Calculations on nickel carbodiimide (NiCN2) (#166) (-3% (0001) biaxial strain) with evGW0@r2SCAN yield a computed band gap of 3.3 eV.